First-principles data

1. thorianite (ThO2), +2% equibiaxial strain in (001), other strain components zero: DFT-PBEsol (remark: doubtful) reciprocal of the direction-averaged inverse hole effective mass 1.252 m0
2. spinel CdRh2O4, using the ZnRh2O4 cell parameters: DFT-PBEsol (remark: without LO-TO splitting) highest phonon wavenumber at q = 0 (without LO–TO splitting) 699 cm^-1
3. rhombohedral Ru2RhNiAl4 (space group R-3m, rhombohedral): DFT-PBEsol mean atomic volume 12.8 Å³/atom
4. rhombohedral Al2AsBi (space group R3m, rhombohedral): DFT-PBEsol ρ 5.168 g/cm³, mean nearest-neighbour distance 2.537 Å, cell parameter a 4.243 Å, unit-cell edge length c 20.89 Å, average of the 4 shortest interatomic distances from the Bi site 2.683 Å
5. monoclinic TaW5N6 (space group Pm, monoclinic), +0.8% isotropic strain within the (001) plane: PET-OMat-S (machine-learned potential) mean atomic volume 10.6 Å³/atom
6. Mg2ZrGeO6 (space group R3): DFT-PBE (remark: doubtful) reciprocal of the direction-averaged inverse hole effective mass 1.745 m0
7. stannite Cu2HgSiTe4 (space group I-42m, tetragonal), uniaxially strained by +1.5% along [110], zero transverse strain: PW91 E(ε) − E(0) 1.510 meV atom⁻¹, uniaxial stress σ (positive in tension) 1.177 GPa
8. tetragonal ordered Sc0.5Al0.5N (space group P4/mmm, tetragonal): GW (G₀W₀@PBE) calculated VBM–CBM gap 1.75 eV
9. orthorhombic ordered Zr0.25Hf0.75Si (space group Cmc21, orthorhombic): MACE-MPA-0 (machine-learned potential) frequency of the lowest Γ-point optical mode (negative values denote imaginary frequencies) 90.43 cm^-1
10. monoclinic CoAgTe4 (space group P21/c, monoclinic): DFT-PBE mean atomic volume 25.0 Å³/atom
11. cubic LiOsGe2O6 (space group Fm-3m, cubic): DFT-r2SCAN E_form -0.89 eV per atom
12. 6H-CdI2 (space group P3m1, trigonal): rVV10 polycrystalline shear modulus in the Voigt-Reuss-Hill approximation 8.79 GPa, polycrystalline Young's modulus (Hill) 23.08 GPa, structural energy difference relative to the R-3m form -0.03 meV atom⁻¹; vs expt.: CdI2 (CdI2 type, P-3m1): shear modulus = 8.51 GPa (298 K, Hill average from single-crystal constants, Brillouin scattering)
13. rhombohedral ordered Ge0.625Si0.375 (space group R3m, rhombohedral): DFT (LDA) mean atomic volume 21.2 Å³/atom
14. orthorhombic LuAlO3 (space group Imma, orthorhombic): PBE0@PBE calculated direct gap Eg,dir 7.109 eV
15. orthorhombic BaTiO3 (space group Amm2, orthorhombic), +0.5% isotropic strain within the (001) plane: SevenNet-l3i5 (machine-learned potential) E(ε) − E(0) 0.608 meV atom⁻¹, average in-plane stress (tensile positive) 1.422 GPa
16. InGa3N4 (space group P63mc), +3.38% shear strain between [1-100] and [0001]: DFT-r2SCAN mean nearest-neighbour distance 1.971 Å, shortest In–neighbor distance in the first coordination shell 2.120 Å, distance from indium to the furthest atom in its first coordination sphere 2.168 Å